Task: estimate the hybrid DFT (HSE06) result for BaPb5Sr2Ta4O18 (space group P-6).
Answer: highest zone-centre vibration of the computed cell 821.5 cm⁻¹ and energy of mixing from Ba3SrTa2O9 and Pb3SrTa2O9 in the P63/m structure -6.119 meV/atom

Q: What does hybrid DFT (HSE06) give for Pd2In3 (space group P-3m1) (-0.8% biaxial strain parallel to (0001))?
A: The lowest optical phonon at the zone centre (negative if imaginary) is 90.26 cm⁻¹.